First-principles data

Q: What does DFT (r2SCAN) give for BaCu3Ga in Imma?
A: The Ba 5d contribution to N(E_F) in states per eV per Ba atom is 0.56, the Cu 3d contribution to N(E_F) in states per eV per Cu atom is 0.093, the Ga 4s contribution to N(E_F) in states per eV per Ga atom is 0.041 and the Ga 4p contribution to N(E_F) in states per eV per Ga atom is 0.60.

Q: What does DFT (r2SCAN) give for double perovskite Sr2TbRuO6 (remark: 4f levels left out; 4f moments left out)?
A: The pressure coefficient of the band gap dE_g/dP is -4.6 meV/GPa, the theoretical change in band gap per unit volumetric strain is 0.69 eV, the theoretical V(∂E_g^dir/∂V) is 0.61 eV, the logarithmic volume derivative of the magnetic moment is 0.11 and the modulus of hydrostatic compression is 151 GPa.

Q: What does DFT (r2SCAN) give for HfZrO in P3m1?
A: The absorptive part ε_2 of the interband dielectric function averaged from 800 to 2500 nm is 17.

Q: What does DFT (r2SCAN) give for Cr2RuN in R3m?
A: The nearest-neighbour bond length d(Cr–N) is 1.98 Å and the nearest-neighbour bond length d(Cr–Ru) is 2.61 Å.

Task: estimate the r²SCAN+U result for FePa(PO4)2 in P-1.
Answer: E_form -2.7 eV atom⁻¹

Task: estimate the DFT (r2SCAN) result for BaPd2PtAs2 in I4/mmm.
Answer: Ba 5d contribution to N(E_F) in states per eV per Ba atom 0.30, Pd 4d contribution to N(E_F) in states per eV per Pd atom 0.33, Pt 5d contribution to N(E_F) in states per eV per Pt atom 0.16, As 4s contribution to N(E_F) in states per eV per As atom 0.072 and As 4p contribution to N(E_F) in states per eV per As atom 0.45

Task: estimate the r²SCAN with spin–orbit coupling result for C14H14CdO8 in P-1.
Answer: SOC-corrected r2SCAN band gap 3.19 eV

Task: estimate the DFT (r2SCAN) result for CmO2 in Fm-3m.
Answer: real part of the relative permittivity at 633 nm 3.1 and imaginary dielectric function ε_2(633 nm) 3.3